Computed values

RPBE-D3//r2SCAN+rVV10 run on α-quartz SiO₂(0001) (9.7 geminal silanols per nm²) with adsorbed CF₂, adsorbed as the whole molecule, 0.70 per square nanometre (remark: the same calculation in r2SCAN+rVV10 missed its lab check; at best metastable, as a reacted form is lower in r2SCAN+rVV10) finished: adsorption energy E_ads (negative = exothermic) = -0.18 eV
RPBE//rev-vdW-DF2 run on PF3 adsorbed on Al/Ir-terminated IrAl(110) (remark: the same calculation in rev-vdW-DF2 missed its lab check) finished: E_ads (negative if bound) = -1.43 eV, ΔE_form with HF, PH₃ and H₂ gases as the energy reference = -2.44 eV
vdW-DF2 run on Ta(NtBu)(NEt2)3 adsorbed on TiN(111), with a full layer of O in the places of the next N, and H on one O in three, adsorbed as the whole molecule, 0.62 per square nanometre (remark: not checked against measurements; an idealized termination; at best metastable, as a reacted form is lower in r2SCAN+rVV10) finished: adsorption energy E_ads (negative = exothermic) = -1.17 eV
rev-vdW-DF2 run on PhSH adsorbed on bare Mo(110), adsorbed as the whole molecule, 0.89 per square nanometre (remark: the same calculation in r2SCAN+rVV10 missed its lab check; at best metastable, as a reacted form is lower in r2SCAN+rVV10) finished: adsorption energy E_ads (negative = exothermic) = -3.44 eV
rev-vdW-DF2 run on C₆H₆/Ru(101̄1) (remark: this method missed its lab check) finished: E_ads (negative if bound) = -2.67 eV, formation energy relative to CH₄(g) and H₂(g) = 3.69 eV
ωB97M-V//r2SCAN+rVV10 run on SiH2(NEt2)2 adsorbed on hydroxylated α-Al2O3(0001), with 15.3 bridging OH per nm², adsorbed as the whole molecule, 0.73 per square nanometre (remark: not checked against measurements) finished: adsorption energy E_ads (negative = exothermic) = -0.92 eV
rev-vdW-DF2 run on N2 adsorbed on bare Ir(111), coverage 0.98 per nm², intact (remark: the same calculation in r2SCAN+rVV10 missed its lab check) finished: adsorption energy E_ads (negative = exothermic) = -0.55 eV
vdW-DF2 run on (1,5-cyclooctadiene)dimethylplatinum adsorbed on bare Cu(111), coverage 1.14 per nm², intact (remark: the same calculation in r2SCAN+rVV10 missed its lab check) finished: adsorption energy E_ads (negative = exothermic) = -0.71 eV
ωB97M-V//r2SCAN+rVV10 run on HCl/InP(110) adsorption system with a bare substrate, adsorbed as the whole molecule, 0.68 per square nanometre (remark: the same calculation in r2SCAN+rVV10 missed its lab check; at best metastable, as a reacted form is lower in r2SCAN+rVV10) finished: adsorption energy E_ads (negative = exothermic) = -0.38 eV
ωB97M-V//r2SCAN+rVV10 run on MoO₂Cl₂ adsorbed on fluorinated bixbyite Y₂O₃(111) with 3.1 bridging F per nm², adsorbed as the whole molecule, 0.52 per square nanometre (remark: not checked against measurements; at best metastable, as a reacted form is lower in r2SCAN+rVV10) finished: adsorption energy E_ads (negative = exothermic) = -2.50 eV
RPBE-D3//r2SCAN+rVV10 run on atomic N adsorbed on hydroxylated monoclinic HfO2(-111), with 2.3 terminal OH, 2.3 bridging OH and 2.3 H2O per nm², surface concentration 0.76E14 cm-2 (remark: not checked against measurements; at best metastable, as a reacted form is lower in r2SCAN+rVV10; a bond of the surface opens) finished: adsorption energy E_ads (negative = exothermic) = -1.67 eV, adsorption energy relative to ½ N₂ = 3.39 eV
HSE06-D3//r2SCAN+rVV10 run on pyridine adsorbed on bare monoclinic WO3(001), adsorbed as the whole molecule, 0.92 per square nanometre finished: adsorption energy E_ads (negative = exothermic) = -1.44 eV